{"formula": "gas-phase reaction Pt(acac)2 + HF → PtF(acac) + Hacac", "case": "acac: acetylacetonato", "xc": "CCSD(T)//PBE0-D3(BJ)", "remark": "not checked against measurements", "enthalpy change of the reaction at 298 K [kJ mol⁻¹]": 212.4}
{"formula": "orthorhombic PdSi", "sg": "Pnma, no. 62", "case": "0.2 at.% excess Pd", "xc": "r²SCAN + transition-state theory with r²SCAN vibrations", "remark": "this method missed its lab check on diffusion in compounds; a lower path may exist", "local Arrhenius slope −kB ∂ln D/∂(1/T) at 300 °C for net-transport, non-tracer D of whole formula units along b [eV]": 0.87, "base-10 logarithm of the formula-unit diffusion coefficient for net, non-tracer transport along [010], in cm²/s, at 100 °C": -18.4, "base-10 logarithm of the formula-unit diffusion coefficient for net, non-tracer transport along [010], in cm²/s, at 300 °C": -14.2, "base-10 logarithm of the formula-unit diffusion coefficient for net, non-tracer transport along [010], in cm²/s, at 400 °C": -13.1, "D0,b(formula unit), net transport, not tracer [cm²/s]": 3e-07, "pressure-derived activation volume Va of the formula-unit mass-transport diffusivity (non-tracer), along [010] [atomic volumes]": -0.91}
{"formula": "intermediate of the gas-phase ligand exchange Ti(N(CH3)2)2Cl2 + AlH3 → TiH(N(CH3)2)Cl2 + AlH2(N(CH3)2)", "case": "singlet, with both the old and the new bonds", "xc": "ωB97M-V//ωB97X-D3(BJ)", "remark": "not checked against measurements", "enthalpy relative to the separated reactants at 298 K [kJ mol⁻¹]": -129.4}
{"formula": "orthorhombic antipolar HfO2 (space group No. 61, Pbca) containing calcium on 3.12% of its cation sites and charge-balancing oxygen vacancies on 1.56% of its O sites", "case": "clamped to the polar phase's (111) plane at 0% biaxial strain, in its own lowest orientation, one quasi-random Hf31CaO63 cell", "xc": "GGA-PBEsol", "remark": "not checked against measurements", "shortest cell edge in the pseudocubic setting [Å]": 5.007, "length of the middle pseudocubic axis [Å]": 5.066, "longest edge of the pseudocubic cell [Å]": 5.231}